DFT results

Within PET-OMat-S (machine-learned potential), the Zn_Al^× defect (site 2 of 3) in Ta2Zn3Al3 (Pmmm) (32-atom cell, from the pure elements) is found to have an E_f of 0.0 eV.
The Vac_Se^× defect (site 5 of 5) in Cd5HgSe5Te (Cm) (36-atom cell, from the pure elements) was studied in hybrid DFT (HSE06) (remark: doubtful: it includes the strain energy of another functional's geometry), where its E_f equals 2.2 eV.